Compound	Symmetry	Theory	Computed direct band gap [eV]
Tl₂GeF₆	P3̄m1	hybrid DFT (HSE06)	5.95
marcasite-type OsP₂	-	DFT (r2SCAN)	1.20